When SnSiGe2 (P-4m2) (-2% uniaxial strain along [100]) is calculated with DFT (LDA), the energy relative to the unstrained cell is 3.550 meV/atom and the uniaxial stress, positive in tension is -2.260 GPa.
When tausonite (SrTiO3) (-3% biaxial strain in the (111) plane, other dimensions held) is calculated with PET-OMAD-S (machine-learned potential), the energy relative to the unstrained cell is 30.17 meV/atom and the mean in-plane stress, positive in tension is -14.71 GPa.
When PdNi3 (C2/m) (+1.6% uniaxial strain along [001]) is calculated with MACE-MPA-0 (machine-learned potential), the energy relative to the unstrained cell is 1.289 meV/atom and the uniaxial stress, positive in tension is 2.185 GPa.
We ran MACE-MPA-0 (machine-learned potential) on Ta2W3Ge2Si8 (Fmm2) (+3% biaxial strain in the (001) plane, other dimensions held) and found that its energy relative to the unstrained cell is 37.78 meV/atom and its mean in-plane stress, positive in tension is 12.94 GPa.
When ZrSiC2 (R3m) (+0.75% uniaxial strain along [0001]) is calculated with PET-MAD-S 1.6+D3(BJ) (machine-learned potential), the energy relative to the unstrained cell is 0.658 meV/atom and the uniaxial stress, positive in tension is 2.181 GPa.
When CoNi4Si10 (R-3m) (-1.5% uniaxial strain along [0001]) is calculated with SevenNet-0 (machine-learned potential), the energy relative to the unstrained cell is 0.904 meV/atom and the uniaxial stress, positive in tension is -1.458 GPa.
When TaWN2 (P3m1) (+1.5% biaxial strain in the (0001) plane) is calculated with SevenNet-0 (machine-learned potential), the energy relative to the unstrained cell is 7.334 meV/atom and the mean in-plane stress, positive in tension is 6.106 GPa.
When rhombohedral BaTiO3 (-1.5% biaxial strain in the (0001) plane) is calculated with MACE-MPA-0 (machine-learned potential), the energy relative to the unstrained cell is 5.823 meV/atom and the mean in-plane stress, positive in tension is -4.798 GPa.
We ran MACE-MPA-0 (machine-learned potential) on NbWSi4 (P2_1/m) (+1.2% biaxial strain in the (001) plane) and found that its energy relative to the unstrained cell is 6.551 meV/atom and its mean in-plane stress, positive in tension is 6.070 GPa.
We ran DFT-PBEsol on ordered W0.75Mo0.25O3 (P4) (-1.5% biaxial strain in the (001) plane) and found that its energy relative to the unstrained cell is 3.515 meV/atom and its mean in-plane stress, positive in tension is -2.489 GPa.
When YSc2N3 (C2/m) (+1% biaxial strain in the (100) plane) is calculated with DFT-PBE, the energy relative to the unstrained cell is 2.981 meV/atom and the mean in-plane stress, positive in tension is 4.053 GPa.
We ran PET-OMAD-S (machine-learned potential) on Ge3N4 (P31c) (-1% biaxial strain in the (10-10) plane) and found that its energy relative to the unstrained cell is 2.547 meV/atom and its mean in-plane stress, positive in tension is -3.295 GPa.
When MnFePd3Ni3 (P4mm) (-0.5% biaxial strain in the (001) plane) is calculated with MACE-MPA-0 (machine-learned potential), the energy relative to the unstrained cell is 0.343 meV/atom and the mean in-plane stress, positive in tension is -0.863 GPa.
When SnCdS2 (P4/mmm) (+2% uniaxial strain along [100]) is calculated with PET-OMAD-S (machine-learned potential), the energy relative to the unstrained cell is 1.558 meV/atom and the uniaxial stress, positive in tension is 1.163 GPa.
When ordered Sn0.4Si0.1Ge0.5 (Imm2) (+3% uniaxial strain along [010], other dimensions held) is calculated with MACE-MPA-0 (machine-learned potential), the energy relative to the unstrained cell is 5.785 meV/atom and the uniaxial stress, positive in tension is 2.148 GPa.
We ran PBE+D3(BJ) on Sb2Te3 (Pnma) (+3% biaxial strain in the (100) plane) and found that its energy relative to the unstrained cell is 10.72 meV/atom and its mean in-plane stress, positive in tension is 1.716 GPa.
When Hf2ZrNbN4 (P2/m) (+2.4% biaxial strain in the (001) plane, other dimensions held) is calculated with SevenNet-0 (machine-learned potential), the energy relative to the unstrained cell is 24.35 meV/atom and the mean in-plane stress, positive in tension is 13.29 GPa.
When Cd2ZnS2Se (P3m1) (+2.4% uniaxial strain along [11-20]) is calculated with DFT-PBE, the energy relative to the unstrained cell is 2.246 meV/atom and the uniaxial stress, positive in tension is 1.281 GPa.
We ran PET-OMAD-S (machine-learned potential) on δ′-Ti2N (I41/amd) (+2% biaxial strain in the (001) plane, other dimensions held) and found that its energy relative to the unstrained cell is 13.88 meV/atom and its mean in-plane stress, positive in tension is 8.684 GPa.
When SiO2 (P6222) (-3% biaxial strain in the (0001) plane, other dimensions held) is calculated with Tersoff (force field), the energy relative to the unstrained cell is 19.09 meV/atom and the mean in-plane stress, positive in tension is -7.440 GPa.
When ZrSiO4 (F-43m) (-1% biaxial strain in the (110) plane) is calculated with DFT-PBEsol, the energy relative to the unstrained cell is 1.545 meV/atom and the mean in-plane stress, positive in tension is -1.033 GPa.
When a sheet of WSSe (+1.6% biaxial strain in its plane) is calculated with DFT-PBEsol, the energy relative to the unstrained cell is 7.503 meV/atom and the mean in-plane stress, positive in tension is 2.530 N/m.
We ran MACE-MPA-0 (machine-learned potential) on ordered Ta0.25Nb0.75O2 (C2/m) (+1% uniaxial strain along [100]) and found that its energy relative to the unstrained cell is 0.508 meV/atom and its uniaxial stress, positive in tension is 1.371 GPa.
We ran PET-OMat-S (machine-learned potential) on Mn5CdSe (P4/mmm) (-0.8% biaxial strain in the (001) plane) and found that its energy relative to the unstrained cell is 0.491 meV/atom and its mean in-plane stress, positive in tension is -0.559 GPa.
We ran PBE+D3(BJ) on PAsO4 (Pnma) (-2.4% biaxial strain in the (001) plane) and found that its energy relative to the unstrained cell is 4.693 meV/atom and its mean in-plane stress, positive in tension is -2.550 GPa.
When PNbS4 (I-4) (+1% biaxial strain in the (001) plane) is calculated with DFT-PBEsol, the energy relative to the unstrained cell is 0.142 meV/atom and the mean in-plane stress, positive in tension is 0.092 GPa.
We ran DFT-PBE on calcite-type ScBO3 (+2% biaxial strain in the (11-20) plane, other dimensions held) and found that its energy relative to the unstrained cell is 8.091 meV/atom and its mean in-plane stress, positive in tension is 6.526 GPa.
When cassiterite (SnO2) (-1.2% biaxial strain in the (110) plane) is calculated with HSEsol (remark: doubtful: it includes the strain energy of another functional's geometry), the energy relative to the unstrained cell is -4.062 meV/atom.
We ran PET-OMAD-S (machine-learned potential) on Hg8S5Se3 (P3m1) (+1.6% uniaxial strain along [0001], other dimensions held) and found that its energy relative to the unstrained cell is 1.853 meV/atom and its uniaxial stress, positive in tension is 1.379 GPa.
When dhcp Al (+2% biaxial strain in the (0001) plane) is calculated with PET-OMat-S (machine-learned potential), the energy relative to the unstrained cell is 4.538 meV/atom and the mean in-plane stress, positive in tension is 1.879 GPa.
We ran PET-OMAD-S (machine-learned potential) on Ga3NPAs (P3m1) (+1.2% biaxial strain in the (11-20) plane) and found that its energy relative to the unstrained cell is 2.661 meV/atom and its mean in-plane stress, positive in tension is 1.937 GPa.
We ran GFN1-xTB (tight binding) on ordered In0.75Ga0.125Al0.125N (P3m1) (-4.5% uniaxial strain along [0001], other dimensions held) and found that its energy relative to the unstrained cell is 15.46 meV/atom and its uniaxial stress, positive in tension is -6.999 GPa.